Compound	Symmetry	System	Method	Remark	Result
zinc-blende InP	F-43m	Ga on P's site, charge +3, spin 1/2, about Cs symmetry, nucleus: In with 3 P at 2.51 to 2.56 Å and 1 Ga at 2.78 Å, 2.78 Å from the atom with the most spin, mean of 2 alike	PBEsol on HSE06 geometries	this charge is never the stable one	spin density integrated over the atom's Voronoi cell 0.121 electrons
adsorbed platinum cluster of 6 atoms on single-layer MoTe2	-	unreacted with the surface	DFT (PBEsol)	the same calculation in r2SCAN+rVV10 missed its lab check; rests on an intact structure that is metastable against reacting with the surface; the flat form isn't level	ΔE(upright or heaped − flat-lying) -0.51 eV
amorphous oxide with a metal composition of In:Ga:Zn = 4:2:3	-	O atom (bonded to 2 In and 1 Zn; 2.53 Å from the defect) at an O vacancy holding two H (charge 0; as two H on metals; the missing O was bonded to 1 In, 1 Ga and 2 Zn; nearest metals Ga at 1.6 Å, Zn at 1.9 Å, In at 2.5 Å, Zn at 2.7 Å and Zn at 3.4 Å)	DFT (r2SCAN)	such values missed their lab check; a learned potential made the glass	electric quadrupole coupling constant C_Q of the O-17 nucleus 4.64 MHz; EFG tensor asymmetry 0.79
fluorinated m-HfO2(-111) (18.3 F nm⁻²) after 4.6 nm⁻² O → 2 F exchanges	-	one impact of a neutral 25 eV Ar atom, incident along the normal, on a line that passes 0.85 Å from F 2.1 Å below the top and 1.61 Å from Hf 2.9 Å below the top, slab at 0 K, depths below the host's highest atom, negative above it	r²SCAN molecular dynamics	the total energy wasn't well conserved; one trajectory, not a mean	kinetic energy carried by the projectile 1.2 fs into the trajectory 25.02 eV; kinetic energy carried by the projectile 7.1 fs into the trajectory 25.03 eV; kinetic energy carried by the projectile 13 fs into the trajectory 25.01 eV; kinetic energy carried by the projectile 18.9 fs into the trajectory 24.82 eV; kinetic energy carried by the projectile 24.8 fs into the trajectory 23.72 eV; kinetic energy carried by the projectile 30.9 fs into the trajectory 18.97 eV
Y-substituted polar orthorhombic Hf0.5Zr0.5O2 with Y on 12.5% of cation sites and 3.12% of the O sites vacant to compensate it	-	(111) film at +2% biaxial strain, one quasi-random Hf14Zr14Y4O62 cell, uniform polarization reversal through the tetragonal structure	r²SCAN+rVV10	not checked against measurements; the polar phase is strongly distorted; the tetragonal structure is distorted; the reversed state isn't stable	E_b to reach the tetragonal phase 7.5 meV per formula unit
amorphous oxide with a metal composition of In:Ga:Zn = 5:1:3	-	Zn atom (bonded to 4 O; 3.64 Å from the defect) at an O vacancy holding two H (charge 0; as two H on metals; the missing O was bonded to 2 In, 1 Ga and 1 Zn; nearest metals Zn at 2.1 Å, Ga at 2.1 Å, In at 2.2 Å, In at 2.3 Å and In at 3.4 Å)	HSE06 on r²SCAN geometries	such values missed their lab check; a learned potential made the glass	C_Q(⁶⁷Zn) -17.8 MHz
a-Ga-Zn-O (cation ratio Ga:Zn = 2:1)	-	O atom (bonded to 2 Ga and 1 Zn; 3.57 Å from the defect) at interstitial H (charge +1; as a hydroxyl; nearest metals Ga at 2.3 Å, Ga at 2.4 Å, Ga at 2.6 Å, Ga at 3.3 Å and Ga at 3.3 Å)	LAK on r²SCAN geometries	such values missed their lab check; a learned potential made the glass	electric quadrupole coupling constant C_Q of the O-17 nucleus 4.77 MHz
bixbyite Y2O3	-	Cu atom occupying an Y lattice site, charge +2, spin 1, on the Y site with 6 O at a mean 2.28 Å, about C1 symmetry, nucleus: O with 3 Y at 2.30 to 2.36 Å, with the most spin, mean of 2 alike	hybrid DFT (HSE06)	a lower, rearranged state exists	a_iso(¹⁷O) -21.7 MHz; ¹⁷O dipolar hyperfine coupling T (A∥ = a_iso + 2T) -63.0 MHz; ¹⁷O NQCC -15.9 MHz; asymmetry parameter of the electric-field-gradient (EFG) tensor 0.03; spin density integrated over the atom's Voronoi cell 0.874 electrons; net s-electron spin within the atom's projector augmented-wave sphere 0.012 electrons